First-principles data

crystal & case & functional & remark & result \\
\hline
bilayer of SnSSe (S-Sn-Se from the bottom) on SnSSe (Se-Sn-S from the bottom) in AcB BcA stacking & stacking listed bottom to top, anions in uppercase & LDA & not checked against measurements & energy relative to AcB CaB stacking 93.64 meV per unit cell; van der Waals gap (distance between facing atomic planes) 3.652 Å \\
bilayer of ZrSSe (S-Zr-Se from the bottom) on ZrSSe (Se-Zr-S from the bottom) midway between AcB CaB and AcB AbC stacking & stacking listed bottom to top, anions in uppercase & HSE06-D3(BJ) on r2SCAN+rVV10 geometries & not checked against measurements; sensitive to the layer spacing, which this method didn't relax & energy relative to AcB CaB stacking 19.05 meV per unit cell \\
a bilayer of PtSSe (S-Pt-Se from the bottom) on PtSSe (Se-Pt-S from the bottom) midway between AcB CaB and AcB AbC stacking & sites lettered from the bottom, anions in capitals & optB86b-vdW & not checked against measurements; sensitive to the choice of valence shells & energy relative to AcB CaB stacking 28.64 meV per unit cell; van der Waals gap (distance between facing atomic planes) 2.845 Å \\